Calculated properties

MS2 gives Ta2NbCN2 [Pm, monoclinic] an average DOS within approximately ±0.2 eV of the Fermi level of 0.218 states/eV per atom.